Calculations on a (100)-oriented tetragonal LaNiCuSi₂ surface in I4̄m2 (thickness t = 8.2 Å) with HISS yield a work function φ of 3.9 eV.
With GGA-PBEsol, we obtain for the (100) surface of ZrCuSi2 in P4/nmm (5.5 Å film) a work function φ of 4.3 eV.
With SG4, we obtain for a (110)-oriented tetragonal TaW₂Mo surface in P4mm (thickness t = 9.0 Å) a work function φ of 4.6 eV.
With SG4, we obtain for a (110)-oriented cubic MgInBi surface in F4̄3m (thickness t = 7.4 Å) a work function φ of 3.9 eV.
Calculations on a (112̄0)-oriented rhombohedral Ni₂CuAl₅ surface in R3m (thickness t = 4.2 Å) with HSE yield a work function φ of 4.4 eV.
With r²SCAN, we obtain for the (101) surface of VRu3Ge2 in P4/mmm (11.3 Å film) a work function φ of 4.5 eV.
With HSE, we obtain for the (10-10) surface of GdLa2O3 in P-3m1 (12.2 Å film) a work function φ of 3.1 eV.
With GGA-PBEsol, we obtain for a (001)-oriented orthorhombic SrZnGa₂ surface in Cmcm (thickness t = 10.1 Å) a work function φ of 4.0 eV.
With HSE, we obtain for a (001)-oriented orthorhombic ZrTa₅Mo₆ surface in Immm (thickness t = 20.4 Å) a work function φ of 4.8 eV.
With r²SCAN+SOC, we obtain for the (001) surface of RhPt2 in I41/amd (11.6 Å film) a work function φ of 5.4 eV.
Calculations on a (112̄0)-oriented hexagonal ordered LaNiGe₀.₅Si₀.₅ surface in P6̄m2 (thickness t = 8.1 Å) with BEEF-vdW yield a work function φ of 3.8 eV.
Calculations on a (100)-oriented monoclinic NbWMo surface in C2/m (thickness t = 7.8 Å) with HSE yield a work function φ of 4.0 eV.
With r²SCAN, we obtain for a (101̄1)-oriented hexagonal Co₅Ge₃ surface in P6₃/mcm (thickness t = 9.3 Å) a work function φ of 4.5 eV.
Calculations on the (010) surface of KSr2RuO5 in Immm (9.1 Å film) with HSE (remark: not the ground state) yield a work function φ of 5.2 eV.
With HSE, we obtain for a (0001) film of Ag3Cu (about 9 Å thick, with Mg for the outermost Ag) (remark: doubtful) a work function φ of 4.2 eV.
Calculations on a (100)-oriented orthorhombic LaGa₂Al₄ surface in Cmmm (thickness t = 8.5 Å) with r²SCAN+SOC yield a work function φ of 4.0 eV.
With HISS, we obtain for the (010) surface of Au2Ag6Sb in Immm (8.7 Å film) a work function φ of 4.1 eV.
Calculations on a (010)-oriented orthorhombic ordered Rb₀.₅K₀.₅PtO₂ surface in Amm2 (thickness t = 11.8 Å) with r²SCAN yield a work function φ of 3.7 eV.
With HSE, we obtain for the (110) surface of ZrRhCuIn in F-43m (9.1 Å film) a work function φ of 4.0 eV.
Calculations on a (001)-oriented tetragonal Sc₂TiNbGe₂ surface in P4̄m2 (thickness t = 14.6 Å) with TASK yield a work function φ of 2.1 eV.
Calculations on a (001)-oriented orthorhombic Pd₆Al₅ surface in Immm (thickness t = 19.3 Å) with v2-sregTM yield a work function φ of 4.8 eV.
With vdW-DF2, we obtain for a (001)-oriented tetragonal Mg₂PdSn₂ surface in I4₁/amd (thickness t = 4.9 Å) a work function φ of 3.6 eV.
With r²SCAN, we obtain for a (112̄0)-oriented trigonal Hf₂NiCu₃Al₂ surface in P3m1 (thickness t = 6.2 Å) a work function φ of 4.7 eV.
Calculations on a (100)-oriented orthorhombic ZrCoSi surface in Pnma (thickness t = 16.0 Å) with vdW-DF-cx yield a work function φ of 4.5 eV.